When interstitial N next to a vacancy of Nb in Al3Nb (I4/mmm) (D022 structure) is calculated with RPBE (remark: not checked against measurements), the formation energy relative to that of N's most stable site (extreme Al-rich limit, where a native defect costs no energy) is 0.00 eV, the formation energy relative to that of N's most stable site (extreme Nb-rich limit, where a native defect costs no energy) is 1.66 eV and the formation energy relative to that of N's most stable site (chemical potentials midway between their two extremes) is 0.23 eV. When a N–vacancy defect pair (N_i–V_Al) in trigonal Pd-Al compound Pd2Al3 (No. 164) (vacancy on the 2d Al site, in a hole beside the vacant site) is calculated with r²SCAN (remark: not checked against measurements; a lower pair with a displaced host atom isn't counted; only metastable, as the same atoms are lower as a pair), the formation energy relative to that of N's most stable site (extreme Pd-rich limit, where a native defect costs no energy) is 2.06 eV, the formation energy relative to that of N's most stable site (extreme Al-rich limit, where a native defect costs no energy) is 3.47 eV and the formation energy relative to that of N's most stable site (chemical potentials midway between their two extremes) is 2.59 eV. We ran RPBE on off-center N_Nb in hexagonal niobium silicide (NbSi2) (No. 180) (remark: not checked against measurements) and found that its formation energy relative to that of N's most stable site (extreme Nb-rich limit, where a native defect costs no energy) is 3.51 eV.